DFT results

DFT (PBEsol) run on Hg2ZnTe3 (Imm2) (remark: doubtful: it includes the strain energy of another functional's geometry) finished: heat of formation = -0.2 eV atom⁻¹
DFT-LDA run on Pt2STe (R3m) (remark: doubtful: it includes the strain energy of another functional's geometry) finished: heat of formation = -0.3 eV atom⁻¹
PBE+D3(BJ) run on In2Ga2SSe3 (Cm), sheet, 1 layer finished: heat of formation = -0.5 eV atom⁻¹
DFT (PBEsol) run on CsLaCdN2 (Cmc21) finished: heat of formation = -0.3 eV atom⁻¹
DFT (PBEsol) run on BaCa3Zr4O12 (P-42m) finished: heat of formation = -3.3 eV atom⁻¹
r2SCAN meta-GGA run on MoVS2Se2 (P-6m2) (remark: doubtful: it includes the strain energy of another functional's geometry) finished: heat of formation = -0.9 eV atom⁻¹
MACE-MPA-0+D3(BJ) (machine-learned potential) run on Ac4O4Br3Cl (I4mm) finished: heat of formation = -3.3 eV atom⁻¹
PET-OMAD-S (machine-learned potential) run on Cd6SSe2Te3 (Cm) finished: heat of formation = -0.5 eV atom⁻¹
DFT (PBE) run on W2Mo2Se6TeS, atomically thin sheet (remark: doubtful: it includes the strain energy of another functional's geometry) finished: heat of formation = -0.6 eV atom⁻¹
PBE+D3(BJ) run on W2MoS3Se3 (Cm) finished: heat of formation = -0.8 eV atom⁻¹
r2SCAN meta-GGA run on TaRu2Al (P4/mmm) (remark: doubtful: it includes the strain energy of another functional's geometry) finished: heat of formation = -0.7 eV atom⁻¹
r2SCAN meta-GGA run on Ga6PAs5 (P3m1) (remark: doubtful: it includes the strain energy of another functional's geometry) finished: heat of formation = -0.4 eV atom⁻¹
DFT (PBE) run on Ba4TiSn3O12 (Im-3m) finished: heat of formation = -2.4 eV atom⁻¹
DFT (PBE) run on Ba4AlFeNb2O12 (Amm2) finished: heat of formation = -2.7 eV atom⁻¹
DFT (PBEsol) run on CrSi2 (I4/mmm) finished: heat of formation = -0.5 eV atom⁻¹ [expt.: CrSi2 (P6222): formation enthalpy = -23.1 kcal/mol, or -0.334 eV/atom (298 K)]
PET-OMat-S (machine-learned potential) run on Zn5SeTe4 (Imm2) finished: heat of formation = -0.5 eV atom⁻¹
DFT (PBEsol) run on In2Ga3P5 (R3m) finished: heat of formation = -0.3 eV atom⁻¹
r2SCAN meta-GGA run on Bi2O2Te (I4/mmm) finished: heat of formation = -1.0 eV atom⁻¹
DFT (PBE) run on Sc2GeSiO7 (Cm) (remark: doubtful: it includes the strain energy of another functional's geometry) finished: heat of formation = -2.9 eV atom⁻¹
DFT (PBE) run on RhSi (P2_1/c) finished: heat of formation = -0.8 eV atom⁻¹ [expt.: RhSi (P213): formation enthalpy = -0.63312 eV/atom]
revPBE run on GaVC2 (P3m1) (remark: doubtful: it includes the strain energy of another functional's geometry) finished: heat of formation = 0.4 eV atom⁻¹
DFT (PBEsol) run on La2AlPt3 (R-3m) finished: heat of formation = -1.0 eV atom⁻¹
DFT (PBE) run on Al5P3As2 (R3m) (remark: doubtful: it includes the strain energy of another functional's geometry) finished: heat of formation = -0.6 eV atom⁻¹
r2SCAN meta-GGA run on PdNb2Se6, atomically thin sheet (remark: doubtful: it includes the strain energy of another functional's geometry) finished: heat of formation = -0.8 eV atom⁻¹